DFT results

Au<sub>8</sub>InGa<sub>2</sub> (C2/m, monoclinic)
functional: DFT (r2SCAN)
formation energy: -0.1 eV per atom

K3NaW2O8 (C2/c)
functional: DFT (r2SCAN)
formation energy: -2.4 eV per atom

La<sub>2</sub>ZrPt<sub>4</sub>Ga<sub>3</sub> (P-4m2, tetragonal)
functional: DFT (r2SCAN)
formation energy: -1.1 eV per atom

NiZn<sub>15</sub> (P-6m2, hexagonal)
functional: DFT (r2SCAN)
formation energy: -0.1 eV per atom

KTl<sub>2</sub>GaCl<sub>6</sub> (P-3m1, trigonal)
functional: r²SCAN+rVV10
formation energy: -1.5 eV per atom

PbU2S5 (P21/c)
functional: DFT (r2SCAN)
formation energy: -1.5 eV per atom

Ni<sub>3</sub>RuSi<sub>4</sub> (Pm, monoclinic)
functional: DFT (r2SCAN)
formation energy: -0.5 eV per atom

Li<sub>2</sub>Al<sub>2</sub>CrSbO<sub>8</sub> (Cm, monoclinic)
functional: r²SCAN+U
formation energy: -2.6 eV per atom

Ba3InSb2O9 (P-3m1)
functional: DFT (r2SCAN)
formation energy: -2.3 eV per atom

strontium metaphosphate (P2<sub>1</sub>/c, monoclinic)
functional: DFT (r2SCAN)
formation energy: -2.7 eV per atom
expt.: SrP2O6 (phase not stated): formation enthalpy = -587.5 kcal/mol (derived from vapour pressure data, Knudsen effusion)

ordered Hf<sub>0.5</sub>Ti<sub>1.5</sub>Rh (P4mm, tetragonal)
functional: DFT (r2SCAN)
formation energy: -0.6 eV per atom

Y<sub>2</sub>Pt (Cmc2<sub>1</sub>, orthorhombic)
functional: DFT (r2SCAN)
formation energy: -0.9 eV per atom

K<sub>2</sub>IrBr<sub>4</sub>Cl<sub>2</sub> (C2/m, monoclinic)
functional: r²SCAN+rVV10
formation energy: -1.2 eV per atom

Pt<sub>14</sub>CuGa (Amm2, orthorhombic)
functional: DFT (r2SCAN)
formation energy: -0.1 eV per atom

AlPS4 (P-1)
functional: r²SCAN+rVV10
formation energy: -0.6 eV per atom

FeNi<sub>6</sub>Ag (P4/mmm, tetragonal)
functional: DFT (r2SCAN)
formation energy: 0.1 eV per atom

Cu6GaGe (P-6m2)
functional: DFT (r2SCAN)
formation energy: 0.0 eV per atom

Ca3AsBr2Cl (P4/mmm)
functional: r²SCAN+rVV10
formation energy: -2.1 eV per atom

SrNpTiO6 (P-31c)
functional: r²SCAN+U
formation energy: -3.2 eV per atom

K2Cd2Ge2O7 (P-31m)
functional: DFT (r2SCAN)
formation energy: -1.7 eV per atom

Ba6Sb2AsSe (P21/c)
functional: r²SCAN+rVV10
formation energy: -1.4 eV per atom

TlPd2S3 (R-3m)
functional: DFT (r2SCAN)
formation energy: -0.5 eV per atom

Rb<sub>2</sub>CdGeBr<sub>6</sub> (R-3, rhombohedral)
functional: r²SCAN+rVV10
formation energy: -1.3 eV per atom

CaRh2Ge (P63/mmc)
functional: DFT (r2SCAN)
formation energy: -0.7 eV per atom

CaAgCu<sub>2</sub>F<sub>8</sub> (I-4, tetragonal)
functional: r²SCAN+U
formation energy: -2.2 eV per atom

Sn<sub>3</sub>AsSCl (P2<sub>1</sub>/m, monoclinic)
functional: r²SCAN+rVV10
formation energy: -0.5 eV per atom

MnAgAu<sub>2</sub> (P4/mmm, tetragonal)
functional: DFT (r2SCAN)
formation energy: -0.2 eV per atom

Fr<sub>2</sub>NaNpCl<sub>6</sub> (Fm-3m, cubic)
functional: r²SCAN+U
formation energy: -2.3 eV per atom

Ba3In3Ga8 (Immm)
functional: DFT (r2SCAN)
formation energy: -0.4 eV per atom

NbFeNiIr (Pmmm, orthorhombic)
functional: DFT (r2SCAN)
formation energy: -0.3 eV per atom

Sr<sub>2</sub>CaPd<sub>4</sub>Zn<sub>3</sub> (P-4m2, tetragonal)
functional: DFT (r2SCAN)
formation energy: -0.6 eV per atom

C17H8AgF3N2O3S (P-1)
functional: r²SCAN+rVV10
formation energy: -0.2 eV per atom